Simulation summary

[a collision-limit estimate on ωB97M-V//PBE0-D3(BJ)] gas-phase reaction SnEtCl3 → SnEtCl2 + Cl (remark: not checked against measurements): log₁₀ of the upper-bound high-pressure-limit rate coefficient in s⁻¹ at 200 °C = -23.5, log₁₀ of the upper-bound high-pressure-limit rate coefficient in s⁻¹ at 300 °C = -16.4, log₁₀ of the upper-bound high-pressure-limit rate coefficient in s⁻¹ at 400 °C = -11.4
[HSE06] 4H-SiC (P63mc), interstitial N next to interstitial O, in its lowest form at each charge (remark: not checked against measurements): lowest principal value of the force dipole tensor at defect charge q = -1, Fermi level at the top of the valence band (positive when it dilates the crystal) = 16.0 eV, intermediate principal double-force moment of the defect (elastic dipole, positive = expansive), charge -1, Fermi level at the top of the valence band = 17.1 eV, P_1 in the -1 charge state for E_F = E_v (elastic dipole principal values ordered P_1 ≥ P_2 ≥ P_3, positive for dilatation of the crystal) = 40.0 eV
[PBEsol on r2SCAN+rVV10 geometries] substrate-free HfO2 film with a thickness of 8 cation layers, cut parallel to the (101) plane of the polar Pca21 crystal, polar along c, each face carrying 1 NH in place of 1 O per 36 Å² (remark: not checked against measurements; includes the effect of the field from its faces' net charge; it may have no barrier to the lower form; only metastable): surface excess energy per unit area, averaged over the top and bottom surfaces and referenced to the crystal and free NH3 and H2O at 0 K = 2.329 J/m^2, relative energy (references: monoclinic P21/c bulk, free NH3 and free H2O, 0 K) = 721.3 meV per cation, surface functionalization energy per O replaced by NH (from the bare film, reactant NH3, byproduct H2O, negative if downhill) = 0.816 eV
[PBEsol] AlN (wurtzite), Sc content 8.33% of cation sites, (0001) thin film under 0% biaxial strain, one quasirandom Al44Sc4N48 supercell, monodomain state (remark: not checked against measurements): d33,f along the film normal = 6.04 pm/V
[r2SCAN with a full core hole] amorphous InGaZnO_x (In/Ga/Zn molar ratio 1/3/2), O atom (neighbours Ga at 1.90 Å (which has 5 O), In at 2.09 Å (5 O), In at 2.22 Å (6 O)), pristine, quenched model 2, 1 eV broadening, energies calibrated against the measured ZnO peak (remark: not checked against measurements; a learned potential made the glass): O K-edge XAS peak cross-section (1st of 4 peaks) = 1.07 Mb, absolute height of the 2nd of 4 peaks in the oxygen K-edge absorption spectrum = 0.55 Mb, O K-edge XANES intensity at the top of peak 3 of 4 (as a cross section) = 0.52 Mb, cross section at the 4th of 4 maxima in the O K-edge XANES = 0.48 Mb
[r2SCAN+rVV10] clean Ge(001)-(2×1) surface, reaction Si2H6(g) → Si2H5* + H* (dissociative adsorption) at the two atoms of one dimer (bare Ge and bare Ge), slab model with a 2.56 nm² lateral cell (remark: this method missed its lab check on barriers): forward reaction barrier from the adsorbed state = 0.49 eV, E_TS relative to separated reactants = -0.06 eV, energy barrier of the reverse step = 1.74 eV, overall barrier height, largest energy difference between any state and a later, higher one = 0.49 eV
[r2SCAN+rVV10] bare Pt(111) slab, inhibitor layer of acetic acid (bound by AcOH → C2H3O2* + ½ H2), 0.6 molecules per nm² in a 1.67 nm² surface cell: fraction of surface area covered by the molecules' vdW spheres = 0.10, diameter of the largest gap in the layer = 11.5 angstrom, mean vertical distance from the surface to the molecules' topmost atoms = 4.6 angstrom
[ωB97X-D3(BJ)] transition state for the gas-phase silylation reaction Rh(CH2CHCH2)(CO)2 + SiH4 → Rh(SiH3)(CO)2 + CH3CHCH2, step 2 of 2 on the singlet surface: unsigned imaginary frequency ν_i = 846 1/cm, bond length d_Rh–H of the additional bond between the two reacting species = 1.62 angstrom, Rh-H MBO (additional reactant–reactant bond) = 0.57, overall charge on the first reactant's atoms by Hirshfeld (stockholder) partitioning = 0.16 e
[LDA on r2SCAN+rVV10 geometries] parallel-plate capacitor of wurtzite-type Al0.67Sc0.33N(0001) with both Rh(111) plates grounded, 8 cation layers thick, ordered alloy with minority cations in zigzag chains, fcc Rh strained to match the film, abrupt interfaces, single domain (remark: the same calculation in HSE06 missed its lab check): Schottky barrier for electrons Φ_Bn (P away from the contact) = 1.41 eV, Φ_n (P pointing toward the interface) = 1.49 eV, hole barrier Φ_h at the interface with negative bound polarization charge = 1.35 eV, hole barrier height for polarization directed toward the interface = 1.27 eV
[HSE06 on r2SCAN geometries] glassy Ga2O3, O atom (bonded to 3 Ga; 2.45 Å from the defect) at interstitial H (charge -1; as H on metal; nearest metals Ga at 1.6 Å, Ga at 1.7 Å, Ga at 2.5 Å, Ga at 2.6 Å and Ga at 3.2 Å) (remark: such values missed their lab check; a learned potential made the glass; usually not the lowest form at this charge): nuclear quadrupole coupling constant C_Q of ¹⁷O = 5.74 MHz
[transition-state theory on optB88-vdW//r2SCAN+rVV10] pristine TiN(100), trichloro(cyclopentadienyl)hafnium adsorbed, lateral cell area 1.16 nm², under 10 Pa of gas (remark: not checked against measurements): log₁₀ of the equilibrium fractional surface coverage of the undissociated molecule at 250 °C, reactions excluded = 0.0
[r2SCAN+rVV10//rev-vdW-DF2] surface dissociation step AlH(CH3)2Cl* + * → AlH(CH3)2* + Cl* on Al/Ni-terminated NiAl(110) (remark: this method puts whole depositions too far uphill): reaction energy with each species adsorbed separately = -0.70 eV
[a collision-limit estimate on PBE0-D3(BJ)] gas-phase reaction [InH2F]2 → 2 InH2F (remark: not checked against measurements): log₁₀ of the upper-bound high-pressure-limit rate coefficient in s⁻¹ at 200 °C = -1.9, log₁₀ of the upper-bound high-pressure-limit rate coefficient in s⁻¹ at 300 °C = 1.6, log₁₀ of the upper-bound high-pressure-limit rate coefficient in s⁻¹ at 400 °C = 4.0
[HSE06 + transition-state theory with a kT/h prefactor] an O vacancy near the interface of Al2O3 on GaN(0001), 0.8 Å into the amorphous Al2O3 from interface 1, the Ga face, (0001), of GaN against Al2O3, total charge +2, reaction: H in the O vacancy + H on a nearby anion → the vacancy + H2 (remark: one path at one site in one model; not checked against measurements): order of magnitude, log10(k/s⁻¹), of the forward rate with zero-point vibrational energy correction at 125 °C = -6.5, order of magnitude, log10(k/s⁻¹), of the forward rate with zero-point vibrational energy correction at 400 °C = 1.7, log10 of the ZPE-corrected reverse rate constant in s⁻¹ at 125 °C = 6.8, log10 of the ZPE-corrected reverse rate constant in s⁻¹ at 400 °C = 9.5
[optB88-vdW//rev-vdW-DF2] Al(C2H5)I2 adsorbed on Al-terminated Al3Ti(110) (remark: the same calculation in rev-vdW-DF2 missed its lab check): energy of adsorption (negative = exothermic) = -2.06 eV, E_form using solid Al and CH4, HI and H2 gases as references = -2.82 eV
[r2SCAN+rVV10] Si(111) with top-site Cl termination (one Cl per top Si atom) and 7.8 F per nm² substituted for Cl, periodic surface cell, 1.15 nm² in area: Q_Bader (mean, before modification) of surface Si that ends up bonded to 1 added F = 0.71 e, Q_Bader (mean, after modification) of surface Si bonded to 1 added F = 0.88 e, average backbond length to Si before the modification for surface Si bound to 1 of the added F (intact backbonds only) = 2.349 angstrom, ⟨d(Si–Si)⟩ of the intact back bonds after modification for surface Si bonded to 1 of the added F atoms = 2.344 angstrom
[transition-state theory on optB88-vdW//r2SCAN+rVV10] bare W(110) slab, reaction [C6H5N]H* + Mo(NtBu)2(NMe2)2 → [C6H5N]Mo(NtBu)2(NMe2)* + HNMe2 (Mo(NtBu)2(NMe2)2 = bis(tert-butylimido)bis(dimethylamido)molybdenum) at a full inhibitor layer of aniline (bound by aniline → C6H6N* + ½ H2; 2.0 per nm²), lateral cell area 1.48 nm², under 10 Pa of gas (remark: not checked against measurements; from a constrained structure, not a true saddle; with estimated vibrations): Arrhenius activation energy of the reaction from the adsorbed state at 250 °C = 0.25 eV, log10[k(250 °C)/s⁻¹] for the adsorbed precursor state reacting = 6.9, lg(k_rev/s⁻¹), T = 250 °C = 8.9, log10 of the reactive sticking coefficient at 250 °C = -1.6
[rev-vdW-DF2] elementary step MoOI4* + * → MoI4* + O* on Mo(321) (remark: this method missed its lab check; only an estimate, as no saddle converged; further bonds break past the saddle): energy barrier for the surface reaction from the adsorbed initial state = 0.13 eV, transition-state energy relative to the gas-phase reactant = -8.35 eV
[LAK on r2SCAN geometries] amorphous InGaZnO_x (In/Ga/Zn molar ratio 5/1/3), O atom (bonded to 2 In and 3 Zn; 2.93 Å from the defect) at an O vacancy holding two H (charge +2; as one H on metal and a hydroxyl; the missing O was bonded to 3 In and 1 Zn; nearest metals In at 2.0 Å, In at 2.5 Å, In at 2.6 Å, Zn at 2.6 Å and In at 3.6 Å) (remark: such values missed their lab check; a learned potential made the glass): nuclear quadrupole coupling constant C_Q of ¹⁷O = -1.27 MHz
[r2SCAN] amorphous InGaZnO_x (In/Ga/Zn molar ratio 5/1/6), Zn atom (bonded to 4 O; 3.93 Å from the defect) at interstitial H (charge +1; as a hydroxyl; nearest metals Zn at 2.3 Å, In at 2.4 Å, In at 2.5 Å, Zn at 2.6 Å and In at 3.0 Å) (remark: such values missed their lab check; a learned potential made the glass): nuclear quadrupole coupling constant C_Q of ⁶⁷Zn = 24.9 MHz, EFG asymmetry parameter η = 0.71
[PBEsol (partly with r2SCAN force constants) + T-matrix and Boltzmann transport] Mg1 O1, substitutional beryllium impurity at the magnesium site, charge state 0, optimized geometry with off-center Be, 1E20 defects/cc (remark: the same calculation in r2SCAN missed its lab check): avg. phonon-defect scattering rate (ΔIFC only, f = 2 THz) = 0.79 ns⁻¹, avg. phonon-defect scattering rate (ΔIFC only, f = 3 THz) = 5.4 ns⁻¹, avg. phonon-defect scattering rate (ΔIFC only, f = 4 THz) = 39 ns⁻¹, avg. phonon-defect scattering rate (ΔIFC only, f = 6 THz) = 140 ns⁻¹, avg. phonon-defect scattering rate (ΔIFC only, f = 8 THz) = 80 ns⁻¹, avg. phonon-defect scattering rate (ΔIFC only, f = 12 THz) = 120 ns⁻¹
[r2SCAN] amorphous In-Zn oxide (In:Zn = 2:1), O atom (bonded to 4 In at 2.13 to 2.26 Å), defect-free, quenched sample 2 (remark: such values missed their lab check; a learned potential made the glass): nuclear quadrupole coupling constant C_Q of ¹⁷O = 4.22 MHz, EFG asymmetry parameter η = 0.51
[r2SCAN-D4//ωB97X-D3(BJ)] gaseous NHiPr, name: isopropylaminyl radical (remark: not checked against measurements): VIE = 9.79 eV, adiabatic ionisation potential (AIP) for forming the rearranged cation = 4.91 eV, VEA = 0.45 eV, E(neutral) − E(anion) at the anion's equilibrium geometry = 0.66 eV
[ωB97M-V/C-PCM//B3LYP-D4] Si(NHSiH3)(NH2)2-NH2 + H2O reaction in aqueous solution (Si–N cleavage, silicon nitride cluster model), alt. to lowest path found, associative mechanism, pure H₂O, 3 additional explicit H₂O (remark: this method missed its lab check; ωB97M-V's Si-N barriers are far below those from measured etch rates): maximum Gibbs energy rise from the reactants or any minimum to a later transition state at 25 °C = 82.1 kJ mol⁻¹